Simulation summary

Within GGA-PBEsol, the point defect Rh_Pt in Pt₂CuAl [#123] (substitution level 1/16) is found to have a density of electronic states g(E) within roughly 0.4 eV on either side of the Fermi level of 0.260 states/eV per atom.

Within PET-OMat-S+D3(BJ) (machine-learned potential), Ba₂CaAl₂P₄ [#12] is found to have an average volume per atom of 24 A^3/atom.

Ag₃Al₄ [#166] was studied in EAM (force field) (remark: doubtful: it relaxed to a cell whose proportions differ from the given one's by over 8%), where its average volume per atom equals 17 A^3/atom.

Ca2AgAuAs2 [P-6m2] was studied in MS0, where its density of electronic states g(E) within roughly 0.2 eV on either side of the Fermi level equals 0.034 states/eV per atom.